DFT results

Calculations on Lu₈ZnAl₄O₁₈ (P2₁, No. 4) (spin polarisation off) with r2SCAN yield a calculated minimum vertical gap between the valence and conduction bands of 2.62 eV.

Calculations on Hf2ZrN (P63/mmc) with r2SCAN yield a heat of formation of -0.96 eV/atom.

Calculations on the La₅InSe₄(310) surface (I4/m, No. 87) with r2SCAN (remark: on (310), next to In and La) yield a r2SCAN activation energy for dissociation of adsorbed H₂ of 0.69 eV, a r²SCAN barrier height E_b for dissociative chemisorption of gaseous H₂ of 0.506 eV, a r2SCAN energy of H₂ fragments coadsorbed on neighboring sites of -0.23 eV and a r2SCAN TS energy for H₂ dissociation relative to the gas-phase molecule and clean surface of 0.51 eV.

Calculations on OsVTe₃ (P2₁/m, No. 11) with HSE06 yield a calculated bandgap of 0.00 eV.

Calculations on Ti₃GaC₄ (Pm3̄m, No. 221) with r2SCAN yield a heat of formation of -0.31 eV/atom.

With r²SCAN+rVV10, we obtain for LaPd2Te2 (Pnma) a heat of formation of -1.05 eV/atom.

Calculations on the (123) surface of Ni8GaAs2 (Immm) (no spin) with PBEsol yield a workfunction of 4.90 eV.

With r2SCAN, we obtain for La₂ZrO₅ (Pnma, No. 62) a heat of formation of -3.74 eV/atom.

With r²SCAN+rVV10, we obtain for ScNi2Al (Fm-3m) a heat of formation of -0.62 eV/atom.

With r2SCAN, we obtain for Li₆₀Ta₁₁NbO₆₀ (C2/m, No. 12) a calculated bandgap of 4.08 eV.

Calculations on the YZr₄N₅(011) surface (Immm, No. 71) with r2SCAN yield a surface formation energy of 1.90 J/m^2.

With B3LYP, we obtain for Ba₈Sr₇CaBi₈In₈O₄₈ (P1, No. 1) a net magnetization of 0.00 Bohr magnetons per atom.

With r2SCAN, we obtain for a dilute S solute in CoNi7Si8 (P-1) a solution energy of S on the Si site of 0.56 eV, a solution energy of S on the Si site at saturation of 1.54 eV and a volume change per S atom substituting for Si of 1.6 Å³.

With HSE06, we obtain for CaHo₂Te₂Se₂ (P2/m, No. 10) (remark: 4f levels left out) a calculated minimum vertical gap between the valence and conduction bands of 1.65 eV and a calculated band gap in the presence of spin-orbit coupling of 1.41 eV.

Calculations on MgZn₇Se₈ (F4̄3m, No. 216) with r2SCAN yield a B_0 of 63 GPa.

With r2SCAN, we obtain for α-Fe2O3 (R-3c) a D_calc of 5.33 g/cm³, an energy relative to competing phases of -80 meV atom⁻¹ and a cohesive energy E_c of 5.25 eV/atom. As measured, it has a density of 5.26 g/cm³ (hematite, specific gravity) and a cohesive energy of 5.04 eV per atom (heats of formation).

Calculations on Eu₄H₉ (I4/mmm, No. 139) with r2SCAN yield a B_0 of 49 GPa.

With r²SCAN+rVV10, Reuss's bound at 300 K, we obtain for LaBO3 (Pnma) a r2SCAN Reuss-averaged bulk modulus at 300 K of 106.7 GPa.

With r2SCAN, we obtain for HfTi₃C₂ (R3̄m, No. 166) a heat of formation of -0.72 eV/atom.

With r²SCAN+rVV10, we obtain for GdBiTe3 (R3m) an exfoliation energy of 21.6 meV Å⁻² and an E_exf (no vdW term) of 7.36 meV Å⁻².

With r2SCAN, we obtain for HfCuAl (Amm2) a volume of 15.8 A^3/atom.

With r2SCAN, we obtain for TiSn9O20 (C2/m) a D_calc of 6.66 g/cm³, an energy relative to competing phases of 11 meV atom⁻¹ and a cohesive energy E_c of 4.99 eV/atom.

Calculations on CuMnGaS₃ (Cm, No. 8) with HSE06 yield a calculated minimum vertical gap between the valence and conduction bands of 2.10 eV.

With r2SCAN, we obtain for the Y₂Cu₃(010) surface (Cmcm, No. 63) a r²SCAN adsorption energy of OH of -2.28 eV, an adsorption energy E_ads of Cl at the r2SCAN level of -2.88 eV and a ΔE(Cl*) − ΔE(OH*) computed with r2SCAN of -0.597 eV.